1. Ag3AsO4 (P-43n, no. 218), Cu substituting for As (CuAs), 1 in every 4 substituted: hybrid DFT (HSE06) (remark: doubtful: it includes the strain energy of another functional's geometry) substitution energy 7.70 eV
2. Al3PdNb2 (P63/mmc, no. 194), Ti substituting for Nb (TiNb), 1 in every 12 substituted: DFT (PBEsol) substitution energy 0.12 eV
3. In2RuY6 (P31m, no. 157), Ge substituting for In (GeIn), 1 in every 6 substituted: DFT (r2SCAN) substitution energy -0.98 eV
4. InYO3 (P63cm, no. 185), Ni substituting for In (NiIn), 1 in every 6 substituted: DFT (PBEsol) (remark: doubtful) substitution energy 2.90 eV
5. Al3Cu2 (P-3m1, no. 164), Ta substituting for Al (TaAl) (6-fold site), 1 in every 27 substituted: r2SCAN+SOC (remark: doubtful: it includes the strain energy of another functional's geometry) substitution energy 2.07 eV
6. B11 TiAg (P4/nmm), In substituting for Ag, 1 in 16: vdW-DF2 substitution energy 0.23 eV
7. AlMn (Pm-3m, no. 221), Mg substituting for Al (MgAl), 1 in every 16 substituted: hybrid DFT (HSE06) substitution energy 0.36 eV
8. Hf3Cu4Si2 (P-62m), Co substituting for Cu (12-fold site), 1 in 12: DFT (PBEsol) substitution energy -0.23 eV
9. Hg3Se2Te (Pmm2, no. 25), As substituting for Te (AsTe), 1 in every 4 substituted: r2SCAN+SOC (remark: doubtful: it includes the strain energy of another functional's geometry) substitution energy 0.90 eV
10. MnInCu2Se4 (I-42m, no. 121), Co substituting for Mn (CoMn), 1 in every 4 substituted: DFT (PBEsol) substitution energy 0.68 eV
11. Ti3TaC4 (Pm-3m, no. 221), Ge substituting for C (GeC) (next to 2 Ta and 4 Ti), 1 in every 16 substituted: DFT (r2SCAN) (remark: doubtful) substitution energy 4.27 eV
12. V3As2 (P4/m, no. 83), Bi substituting for As (Bi_As) (8-fold site), 1 in every 16 substituted: r2SCAN+rVV10 (remark: doubtful: it includes the strain energy of another functional's geometry) substitution energy 2.19 eV
13. SrCd2As2 (P-3m1), Cu substituting for Cd, 1 in 12: BLYP (remark: doubtful: it includes the strain energy of another functional's geometry) substitution energy 0.95 eV
14. Mn5Si3-type Nb5Si3, Bi substituting for Si (BiSi), 1 in every 12 substituted: DFT (r2SCAN) substitution energy 2.87 eV
15. In3Pt12Mn (P4/mmm, no. 123), Mg substituting for In (MgIn) (site 1 of 2), 1 in every 6 substituted: DFT (r2SCAN) substitution energy -0.76 eV
16. orthorhombic ScLaO3, Cd substituting for Sc (CdSc), 1 in every 8 substituted: r2SCAN+rVV10 (remark: doubtful: it includes the strain energy of another functional's geometry) substitution energy 8.60 eV
17. Al2GaIn3As6 (Cm, no. 8), Sn substituting for In (SnIn) (site 2 of 3), 1 in every 9 substituted: DFT (r2SCAN) substitution energy 1.40 eV
18. TiP2O6F2 (P-3), Si substituting for P, 1 in 6: r2SCAN+rVV10 substitution energy 1.11 eV
19. Ga8Te2Se5S (P1, no. 1), Cl substituting for Te (ClTe) (site 2 of 2), 1 in every 4 substituted: r2SCAN+D3(BJ) substitution energy -0.04 eV
20. CoRuTaMg (F-43m, no. 216), Ir substituting for Co (IrCo), 1 in every 8 substituted: hybrid DFT (HSE06) substitution energy -1.93 eV
21. Ca2Ag4Zn3Al (C222), Cd substituting for Zn (8-fold site), 1 in 9: PET-OMat-S (machine-learned potential) substitution energy 0.11 eV
22. Hf3Ta4NbC8 (Cm), O substituting for C (site 2 of 8), 1 in 24: DFT (r2SCAN) substitution energy -3.53 eV
23. GaPO2S2 (P1, no. 1), As substituting for P (AsP), 1 in every 6 substituted: DFT (r2SCAN) substitution energy 2.42 eV
24. MnWVTi (F-43m, no. 216), Cr substituting for Mn (Cr_Mn), 1 in every 8 substituted: hybrid DFT (HSE06) (remark: doubtful: it includes the strain energy of another functional's geometry) substitution energy -0.37 eV
25. alpha-cristobalite SiO2 (P41212), Pb substituting for Si, 1 in 8: DFT-LDA (remark: doubtful: it includes the strain energy of another functional's geometry) substitution energy 7.67 eV
26. hexagonal diamond Si, substitutional vanadium dopant, 1 in every 36 substituted: DFT (PBEsol) substitution energy 2.99 eV
27. In3Se4 (R-3m, no. 166), Mo substituting for In (MoIn) (6-fold site), 1 in every 12 substituted: rVV10 (remark: doubtful) substitution energy 1.31 eV
28. AlHf4P (P4/mcc, no. 124), Y substituting for Hf (YHf), 1 in every 16 substituted: DFT (r2SCAN) substitution energy 0.85 eV
29. NbNiP2 (P63/mmc, no. 194), Ta substituting for Nb (TaNb), 1 in every 8 substituted: r2SCAN-L substitution energy 0.26 eV
30. MnN (I4/mmm), B substituting for N, 1 in 16: hybrid DFT (HSE06) (remark: doubtful: it includes the strain energy of another functional's geometry) substitution energy 2.50 eV
31. Zr2Hf2S3Se5 (P1, no. 1), As substituting for Se (AsSe) (site 4 of 5), 1 in every 10 substituted: r2SCAN+D3(BJ) substitution energy 2.28 eV
32. Hf4NbS10 (C2/m), P substituting for S (site 3 of 5), 1 in 30: r2SCAN+D3(BJ)-ATM (remark: doubtful: the cells may differ in a second way, such as a distortion that only some of them made, so their differences needn't come from the stated change) substitution energy 1.66 eV